ordered MnGa0.5Al0.5 [#123] by DFT-r2SCAN => calculated band gap 0.00 eV
CrTiMoO6 [#102] by r2SCANh => calculated band gap 1.21 eV
KCaZnTa2N5 [#9] by DFT-HSE06 => calculated band gap 3.58 eV
GaZr3N5 [#36] by DFT-r2SCAN => calculated band gap 0.58 eV